Calculations on Ir(CH₂CHCH₂)(CO)₃(a) → Ir(CO)₃(a) + CH₂CHCH₂(a) on Ir(211) precovered with 7.7 × 10¹⁴ NH/cm² (supercell area of 1.82 nm²) with harmonic transition-state theory on RPBE//rev-vdW-DF2 (remark: an adsorbed state may be short-lived; it may split as it lands; the barrier may be far too high, as the path may not begin at the reactant's lowest pose; may be too fast, as any rise to the separated fragments isn't counted) yield a log10(kf/s⁻¹) at 200 °C of -2.4, a log10(kf/s⁻¹) at 300 °C of 0.2 and a log10(kf/s⁻¹) at 400 °C of 2.1.
Calculations on a Cuᵢ center in monoclinic HfO₂ (charge state +1) with HSE (remark: rough, as an atom is too loosely held to be harmonic) yield a bond-stretching force constant k between Cu and its nearest Hf neighbor of 5.9 eV/Å².
With optB88-vdW//rev-vdW-DF2, we obtain for the Al(N,N'-dimethylacetamidinate)(C₂H₅) fragment on Al/Ru-terminated RuAl(110) (Me-amd: N,N'-dimethylacetamidinate) (remark: the same calculation in rev-vdW-DF2 missed its lab check) an E_form using solid Al and CH₄, NH₃ and H₂ gases as references of 2.31 eV.
With r²SCAN+rVV10, we obtain for an N atom (bonded to N and 3 Ti of the surface) of adsorbed atomic N on (111)-oriented TiN with one NH on every N site of the next growth layer (adsorption density 1.08 nm⁻²) (remark: an idealized termination; a bond of the surface opens) a bond distance r(N–N) to the surface of 1.36 Å, a minimum adsorbate–substrate bond length d(N–Ti) of 1.99 Å, a length of the longest bond from nitrogen to surface titanium of 2.04 Å and a height h above the top non-H atom of the adsorbate-free slab of 0.1 Å.
Calculations on the band of the antisymmetric deformation of CH3 bonded to Si (6 modes per cell) at the reacting site after the step O-H* + SiMe3(NMe2) → O-SiMe3* + HNMe2 on α-cristobalite SiO₂(101) surface with 4.9 single silanol groups per nm² (1.6 nm² surface cell) with HSE06-D3(BJ) (remark: not checked against measurements; the product may have lower forms) yield an infrared intensity per cell for polarization perpendicular to the surface of 8.0 km/mol.
Calculations on a Tiᵢ center in diamond cubic Si (charge 0, spin 1, about C3v symmetry, nucleus: Ti with 10 Si at 2.43 to 2.78 Å, part of the defect and with the most spin) with DD-PBE0 on HSE06 geometries (remark: the ground state is unsure) yield a N↑ − N↓ in the atom's Voronoi cell of 0.991 electrons.
With r²SCAN, we obtain for decohesion between adjacent (101̄0) planes in Zr (No. 194) (remark: this method missed its lab check; r2SCAN probably overstates the clean faces' magnetism; leaves out plastic flow and lattice trapping) a Griffith K_Ic for the least tough crack-front direction of 0.64 MPa m^0.5 and a Griffith fracture toughness K_Ic (max. over crack front orientations) of 0.67 MPa m^0.5.
With HSE06 ΔSCF on r²SCAN+rVV10 geometries, we obtain for a surface Zn atom (bonded to 4 O; 1.3 Å below the adsorbate-free surface's top heavy atom; one of 2 alike) beside intact adsorbed AlCl3 on (0001)-oriented wurtzite-phase ZnO, surface-hydroxylated to 5.6 bridging OH groups/nm² (adsorption density 0.92 nm⁻²) (remark: its lab check passed, but had no case like this; the slab has an unscreened polarization field; partly dissociated, with a bond stretched by over 18%; the slab's own field lowers the top's lines by roughly 0.2 eV against the substrate's; at best metastable, as a reacted form is lower; a bond of the surface opens) a ΔBE(Zn 2p3/2) vs. the substrate peak of 0.70 eV.